First-principles data

[DD-RSH-CAM] rutile GeO2, Co substituting for Ge (CoGe) (remark: this charge state isn't settled): shortest Co–O bond length, q = +1 = 1.89 Å, displacement of Co from the lattice site in charge state +1 = 0.18 Å, shortest Co–O bond length, q = -1 = 1.95 Å, displacement of Co from the lattice site in charge state -1 = 0.00 Å, shortest Co–O bond length, q = -2 = 2.02 Å, displacement of Co from the lattice site in charge state -2 = 0.00 Å